Computed values

GaAl2P3 [P3m1], (11-20) slab, film 5.8 angstroms in thickness by DFT (PBEsol) => surface energy σ 1.0 J/m2
LuAlGa2O6 [Cm] by DFT (PBE) => atomic volume 12 Å3/atom